DFT results

* γ-trigermanium tetranitride, uniaxial strain ε = +3% along [111]: r2SCAN+D3(BJ)-ATM volume per atom 10.1 Å³ per atom
* ordered BeSe0.75S0.25 (I4mm): r2SCAN+D3(BJ) calculated E_gap 3.31 eV